monoclinic RuRh5B4 [No. 12] was studied in r2SCAN, where its imaginary part of the interband dielectric function at 3 eV equals 12 and its imaginary part of the interband dielectric function at 5 eV equals 11.